crystal & space group & theory & formation enthalpy [eV per atom] \\
\hline
AgNp3O12Tl2 & R-3m, no. 166 & r²SCAN & -2.13 \\
inverse spinel Mn2NiO4 & Imma, no. 74 & r²SCAN+U & -1.79 \\
BaAg4In2Al & R-3m & r²SCAN & -0.17 \\
Ni5AlB2 & Immm & r²SCAN & -0.31 \\
CoCsI4Li & P21/m, no. 11 & r²SCAN+U+rVV10 & -1.02 \\
Ir3RuSi4Y2 & P-4m2, no. 115 & r²SCAN & -1.10 \\
CoRb2Te2 & Ibam, no. 72 & r²SCAN+rVV10 & -0.79 \\
C14H11KO4 & C2/c, no. 15 & r²SCAN+rVV10 & -0.39 \\
LaNiIr2Al4 & R-3m & r²SCAN & -0.83 \\
LiYb2OsO6 & P21/c & r²SCAN & -2.51 \\
Br6NaPuSn & P-31c, no. 163 & r²SCAN+rVV10 & -1.49 \\
Ba2Au3InBi4 & P-4m2 & r²SCAN+rVV10 & -0.52 \\
MnPaRbSe4 & P21/m, no. 11 & r²SCAN+rVV10 & -1.34 \\
Fe2MnTe3 & P21/m, no. 11 & r²SCAN+rVV10 & -0.23 \\
Ca3AgAl3Sn2 & P-62m & r²SCAN & -0.49 \\
Hg2Zn2O2(SO4)2·H2O & Pbcm, no. 57 & r²SCAN & -1.28 \\
AlGaIrRh & F-43m, no. 216 & r²SCAN & -0.84 \\
C11H13NO3 & P21, no. 4 & r²SCAN+rVV10 & -0.19 \\
InLa2OSr & P4/mmm, no. 123 & r²SCAN+rVV10 & -1.56 \\
Ge4Rh4Sr3 & Immm, no. 71 & r²SCAN & -0.75 \\
Sc2Pt6B & R-3m & r²SCAN & -1.02 \\
In2Mg7Rh2 & Immm, no. 71 & r²SCAN & -0.29 \\
Cu5Zn3 & P4/mmm, no. 123 & r²SCAN & -0.08 \\
Ga5MnSc2 & I4/mmm, no. 139 & r²SCAN & -0.48 \\